Task: estimate the GGA-PBE result for Mn3Ge [Pm-3m].
Answer: density of states within about 0.4 eV of the Fermi level 1.053 states/eV per atom, spin polarisation near the Fermi level 49.94 % and largest spin moment on one atom 1.655 μB
In the lab, Mn3Ge (hexagonal, P63/mmc) shows an ordered moment of 2 μB (for Mn, neutron diffraction).

Task: estimate the GGA-PBE result for In-site Sn in InPbTe2 [R-3m] (1 out of 7) (remark: doubtful).
Answer: density of states within about 0.4 eV of the Fermi level 0.427 states/eV per atom

Q: What does GGA-PBEsol give for a neutral Cu vacancy defect (site 1 of 2) in Cu2ZnPbS4 [I-4] (32-atom supercell)?
A: The density of states within about 0.4 eV of the Fermi level is 0.324 states/eV per atom.

Q: What does GFN1-xTB (tight binding) give for Se-site Bi (site 1 of 4) in TiMoS2Se2 [P3m1] (1 out of 12)?
A: The density of states within about 0.4 eV of the Fermi level is 0.499 states/eV per atom.

Task: estimate the GGA-PBE result for a neutral Zn vacancy defect in cubic Laves phase HfZn2 (24-atom supercell) (remark: doubtful).
Answer: density of states within about 0.4 eV of the Fermi level 0.942 states/eV per atom

Q: What does GGA-PBE give for the (11-20) face of NiAs-type chromium monotelluride (slab thickness = 6.1 Å)?
A: The density of states within about 0.4 eV of the Fermi level is 0.483 states/eV per atom, the spin polarisation near the Fermi level is 55.59 % and the largest spin moment on one atom is 4.416 μB.

Task: estimate the GGA-PBEsol result for a neutral S vacancy (next to 2 Sn and 1 Ti) in TiSn3S4Te4 [R3m] (24-atom cell).
Answer: density of states within about 0.4 eV of the Fermi level 0.362 states/eV per atom

Q: What does GGA-PBE give for a neutral Ta-on-Hf antisite (next to 4 Hf and 10 Si) in Hf3TaSi8 [C222] (24-atom cell)?
A: The density of states within about 0.4 eV of the Fermi level is 0.257 states/eV per atom.

Task: estimate the GGA-PBE result for neutral interstitial Mo in molybdenum phosphide (MoP) [Amm2] ((10-10)-oriented, in-plane biaxial strain of +2%, supercell size 32 atoms).
Answer: density of states within about 0.4 eV of the Fermi level 0.480 states/eV per atom

Task: estimate the r²SCAN result for Fe substituting for Pt (12-fold site) in Pt5HgP [P4/mmm] (1 in 20).
Answer: density of states within about 0.4 eV of the Fermi level 0.406 states/eV per atom, spin polarisation near the Fermi level -16.13 %, net spin moment of the cell 3.55 μB and largest spin moment on one atom 3.367 μB

Q: What does GGA-PBEsol give for neutral antisite Au on the P sublattice in Li2AuP [P-3m1] (biaxially strained by +1.2% in the (0001) plane (ordered-cell indices), supercell of 72 atoms)?
A: The density of states within about 0.4 eV of the Fermi level is 0.122 states/eV per atom.

Task: estimate the rev-vdW-DF2 result for Al-site Si (5-fold site) in BaAl4 [I4/mmm] (doped at 1 in 20, biaxially strained by +1.5% in the (001) plane).
Answer: density of states within about 0.4 eV of the Fermi level 0.294 states/eV per atom

Q: What does GGA-PBEsol give for C-site Cl (next to 3 Hf, 1 Nb and 2 Ti) in TiHf2NbC4 [P-1] (1 out of 16)?
A: The density of states within about 0.4 eV of the Fermi level is 0.269 states/eV per atom.

Q: What does optB88-vdW give for Au substituting for Ni in CoNi2Al3 [P-3m1] (25% Au)?
A: The density of states within about 0.4 eV of the Fermi level is 0.539 states/eV per atom.

Q: What does r2SCAN+SOC give for TiV3Al2C2 [P3m1]?
A: The density of states within about 0.4 eV of the Fermi level is 0.487 states/eV per atom.

Q: What does GGA-PBEsol give for MgIn2As [Cm]?
A: The density of states within about 0.4 eV of the Fermi level is 0.276 states/eV per atom.